Calculated properties

Calculations on orthorhombic ZnPt2In in Pmm2, No. 25 (+0.5% biaxial strain parallel to (010)) with MACE-MPA-0 (machine-learned potential) yield a lowest zone-centre optic mode frequency (negative when imaginary) of 37.83 cm-1. With DFT-HSE06, we obtain for tetragonal CuAgCoBr4 in I-4, No. 82 ([110] axis strained uniaxially by +1.5%) a lowest zone-centre optic mode frequency (negative when imaginary) of 36.27 cm-1. With DFT-r2SCAN, we obtain for tetragonal Cu3AsTe4 in I-42m, No. 121 ([100] axis strained uniaxially by +2%) (remark: metallic, and in good metals electrons carry most of the heat; the lattice part leaves out scattering by electrons, so may be too high) a lowest zone-centre optic mode frequency (negative when imaginary) of 56.55 cm-1, an average lattice thermal conductivity at 300 K of 5.823 W/mK, a lattice contribution to the thermal conductivity normal to the c axis at 300 K of 6.193 W/mK, a lattice thermal conductivity parallel to c (300 K) of 5.083 W/mK and an isotropic average of the lattice thermal conductivity tensor at 300 K in the absence of isotopic disorder of 5.913 W/mK. In experiments on unstrained Cu3AsTe4 (phase not stated), the thermal conductivity is 5.9 W/(m K) (300 K). Calculations on orthorhombic FeMn3B2 in Fmm2, No. 42 (+2% biaxial strain parallel to (001)) with DFT-PBEsol yield a lowest zone-centre optic mode frequency (negative when imaginary) of 230.8 cm-1. Calculations on trigonal HgZn3STe3 in P3m1, No. 156 (+1.6% biaxial strain parallel to (10-10)) with Stillinger-Weber (force field) yield a lowest zone-centre optic mode frequency (negative when imaginary) of 36.05 cm-1. Calculations on rhombohedral PdZnF6 in R-3, No. 148 with DFT-r2SCAN yield a lowest zone-centre optic mode frequency (negative when imaginary) of 143.3 cm-1, an average lattice thermal conductivity at 300 K of 6.887 W/mK, a lattice contribution to the thermal conductivity normal to the c axis at 300 K of 5.957 W/mK, a lattice thermal conductivity parallel to c (300 K) of 8.748 W/mK and an isotropic average of the lattice thermal conductivity tensor at 300 K in the absence of isotopic disorder of 6.931 W/mK. With DFT-PBEsol, we obtain for orthorhombic NbRh5 in Cmmm, No. 65 (-2.4% biaxial strain parallel to (001)) a lowest zone-centre optic mode frequency (negative when imaginary) of 149.6 cm-1. With DFT-PBEsol, we obtain for rhombohedral Si5C2Ge3 in R3m, No. 160 a lowest zone-centre optic mode frequency (negative when imaginary) of 61.16 cm-1. Calculations on rhombohedral Lu2AsBi in R-3m, No. 166 (under biaxial strain of +2.4% in the (0001) plane, other dimensions fixed) with CHGNet 0.3.0 (machine-learned potential) yield a lowest zone-centre optic mode frequency (negative when imaginary) of 30.43 cm-1. Calculations on tetragonal Pb2Zn2BiSbF2 in P4mm, No. 99 with DFT-r2SCAN yield a lowest zone-centre optic mode frequency (negative when imaginary) of 25.24 cm-1. Calculations on trigonal SrMgCu2Zn2 in P-3m1, No. 164 with DFT (LDA) yield a lowest zone-centre optic mode frequency (negative when imaginary) of 97.11 cm-1. With PET-MAD-S 1.6 (machine-learned potential), we obtain for η-Ti3N2 (at a pressure of 4.5 GPa) a lowest zone-centre optic mode frequency (negative when imaginary) of 173.3 cm-1. With DFT-r2SCAN, we obtain for trigonal Cs2PdF6 in P-3m1, No. 164 (at a pressure of 10 GPa) a lowest zone-centre optic mode frequency (negative when imaginary) of 94.18 cm-1, a mean high-frequency relative permittivity of 3.016, a direction-averaged n(0) of 1.737 and a birefringence Δn (n_e − n_o) of -0.023. Calculations on rhombohedral LaNiCuGa in R3m, No. 160 ([1-100] axis strained uniaxially by -1.5%) with DFT-r2SCAN yield a lowest zone-centre optic mode frequency (negative when imaginary) of 81.13 cm-1. Calculations on monoclinic lutetium pyrosilicate (Lu2Si2O7) in C2/m, No. 12 (+1.5% biaxial strain parallel to (100)) with DFT-PBEsol yield a lowest zone-centre optic mode frequency (negative when imaginary) of 90.26 cm-1, a mean high-frequency relative permittivity of 3.314 and a direction-averaged n(0) of 1.821. In experiments on Lu2Si2O7 (C2/m), the refractive index is 1.74 (Ce-doped). Calculations on LaCu2BiO2Se2 in P4mm with AM05 yield a lowest zone-centre optic mode frequency (negative when imaginary) of 52.66 cm-1. Calculations on SrCo2Ga2 in I4/mmm with DFT-PBEsol yield a lowest zone-centre optic mode frequency (negative when imaginary) of 96.62 cm-1. Calculations on hexagonal Ti4InGeN2 in P-6m2, No. 187 with PET-OMat-S (machine-learned potential) yield a lowest zone-centre optic mode frequency (negative when imaginary) of 75.24 cm-1. Calculations on tetragonal BaRuGa3 in I4mm, No. 107 with MACE-MPA-0 (machine-learned potential) yield a lowest zone-centre optic mode frequency (negative when imaginary) of 66.81 cm-1. Calculations on trigonal SnSiGe2 in P3m1, No. 156 ([1-100] axis strained uniaxially by +4.5%) with DFT-r2SCAN yield a lowest zone-centre optic mode frequency (negative when imaginary) of 35.56 cm-1. With DFT-HSE06, we obtain for ε-Ti2N in P42/mnm a lowest zone-centre optic mode frequency (negative when imaginary) of 72.24 cm-1. Calculations on tetragonal Mg5Se2Te3 in I-4m2, No. 119 ([001] axis strained uniaxially by +1.6%) with DFT-PBEsol yield a lowest zone-centre optic mode frequency (negative when imaginary) of 37.32 cm-1, a mean high-frequency relative permittivity of 5.357, a direction-averaged n(0) of 2.315 and a birefringence Δn (n_e − n_o) of 0.009. Calculations on rhombohedral Hf2AlC in R3m, No. 160 with DFT-HSE06 yield a lowest zone-centre optic mode frequency (negative when imaginary) of 140.2 cm-1. Calculations on orthorhombic YRhC2 in Amm2, No. 38 ([010] axis strained uniaxially by +1%) with PET-MAD-S 1.6 (machine-learned potential) yield a lowest zone-centre optic mode frequency (negative when imaginary) of 167.0 cm-1.